According to r2SCAN+rVV10, WCl5 adsorbed on bare Mo(110) (coverage 0.89 per nm², intact) (remark: this method missed its lab check; at best metastable, as a reacted form is lower in r2SCAN+rVV10) has a ΔE_ads (negative means binding) of -6.05 eV.

At the r2SCAN+rVV10 level, an unsupported 8-cation-layer HfO2 (110) slab cleaved from the monoclinic P21/c phase (bare slab subjected to a biaxial strain of +1.5%) (remark: not checked against measurements) shows a ⟨q_Bader⟩ of cations in cation layer 1 (surface layer = 1, average of both faces) of 2.58 e, a ⟨q_Bader⟩ of cations in cation layer 2 (surface layer = 1, average of both faces) of 2.64 e, a ⟨q_Bader⟩ of cations in cation layer 3 (surface layer = 1, average of both faces) of 2.65 e and a ⟨q_Bader⟩ of cations in cation layer 4 (surface layer = 1, average of both faces) of 2.65 e.

At the transition-state theory on HSE06-D3(BJ)//r2SCAN+rVV10 level, tricarbonyl(trimethylenemethane)ruthenium adsorbed on a full inhibitor layer of butylphosphonic acid (bound by BuPO3H2 + OH* → PC4H10O3* + H2O; 0.7 per nm²) on methylated a-SiO2 (SiOCH model) with 2.8 Si-CH3 and 1.4 OH per nm² (1.45 nm² periodic slab model) (remark: not checked against measurements; one patch of a glass that a learned potential made; the slab may have a lower form; with estimated vibrations) shows an Arrhenius E_des for intact molecular desorption at 250 °C of 0.55 eV, a decadic logarithm of the molecular desorption rate constant in s⁻¹ at 150 °C of 11.0, a decadic logarithm of the molecular desorption rate constant in s⁻¹ at 250 °C of 12.2 and a decadic logarithm of the molecular desorption rate constant in s⁻¹ at 350 °C of 13.1.

At the HSE06 ΔSCF on r2SCAN+rVV10 geometries level, a Si atom (in C3H9Si; bonded to 3 C, and to O of the surface) of reacted SiMe3Cl (split into C3H9Si (on O) and Cl (on In)) on non-crystalline InGaZnO4 carrying 6.9 OH per nm² of surface (adsorbed at an areal density of 0.86/nm²) (remark: not checked against measurements; one small patch, and a learned potential made the glass; the surface is metastable, as it has a lower form; other products may be lower) shows a Si 2p3/2 photoelectron line shift in binding energy, with Si coordinated to 3 C and one Cl in TMCS vapor set to zero of -0.74 eV.

At the ωB97M-V//ωB97X-D3(BJ) level, the gas-phase ion-pair formation e⁻ + SiH2Et2 → SiHEt2⁺ + H⁻ + e⁻ (remark: not checked against measurements) shows a 0 K thermochemical threshold energy of 9.59 eV.

According to HSE06 on r2SCAN geometries (VASP), C on Si's site at the quadruple Shockley stacking fault (4,4) on (0001) in SiC (P63mc) (4H polytype, Zhdanov numbers counted towards the Si face, charge 0, relative to its cubic site in the bulk) (remark: not checked against measurements) has a site energy at 0.9 Å from the fault center toward the anion face (hexagonal stacking) of 0.036 eV and a site energy at 1.6 Å from the fault center toward the cation face (cubic stacking) of -0.013 eV.

At the rev-vdW-DF2 level, the surface reaction Rh(acac)2(ads) + H(ads) → Rh(acac)(ads) + Hacac(ads) on Rh(211) (Hacac: acetylacetone (enol), acac: acetylacetonate) (remark: this method missed its lab check; only an estimate, as no saddle converged) shows an activation barrier with respect to the separately adsorbed reactants of 1.63 eV.

At the rev-vdW-DF2//r2SCAN+rVV10 level, the ligand transfer F* + SiCl3(CH3) → Cl* + SiFCl2(CH3), which hands Cl to a top Al atom (originally bonded to 3 O and 3 F) on (0001) surface of fluorinated α-Al2O3, 15.3 F atoms/nm² (in-plane supercell area: 1.37 nm2) (remark: r2SCAN+rVV10 missed its lab check on barriers; a higher saddle may lie on the way; a surface atom is also pulled from its site) shows an activation barrier relative to the adsorbed state of 2.74 eV, an apparent activation barrier relative to the separated reactants of 2.46 eV, a reverse barrier height referenced to the adsorbed products of 0.93 eV and a maximum energy climb along the path through desorption, from any state to a later one of 2.74 eV.

According to HSE06, interstitial Zn in hexagonal La2O3 (P-3m1) (remark: a lower state may be missing; a further charge may be stable; this method missed its lab check) has a most positive stable charge of 2 e and a minimum stable charge q_min of -3 e.

According to r2SCAN molecular dynamics, the recoil ejection of F from the surface of Si0.5Ge0.5(100)-(2×1), with one H on each dimer atom, then modified (H replaced by F: 3.3 per nm²) (one trajectory with 6.813 eV imparted along the outward normal to the topmost atom, F, held to the surface by 1 F-Si bond, 1.22 nm² surface cell at 0 K) has a maximum attractive force on the departing F atom of 3.98 eV/Å, a height gained by the fluorine atom at the force maximum of 0.45 Å, an emission angle with respect to the normal at the moment the fluorine escapes the surface of 16 degrees, a kinetic energy of F parallel to the surface at the moment of escape of 0.07 eV, a lattice kinetic energy as the departing F atom clears the slab of 0.37 eV and a max. displacement in the slab as the F gets clear of 0.47 Å.

According to ωB97M-V//r2SCAN+rVV10, Si(OEt)4 adsorbed on Si(110), with one H on each top Si atom (undissociated, 0.80 molecules/nm²) (remark: not checked against measurements) has a ΔE_ads (negative means binding) of -0.73 eV.

At the r2SCAN+rVV10 level, the band of the rock of NH2 bonded to Si (the lower in wavenumber of 2 such; 4 modes per cell) on Si3N4 (amorphous, surface NH2: 4.3 nm⁻², surface NH: 4.3 nm⁻²) (slab model with a cell area of 1.2 nm²) (remark: not checked against measurements; one small patch, and a learned potential made the glass) shows an IR band intensity per simulation cell (electric field along the surface normal) of 37 km/mol.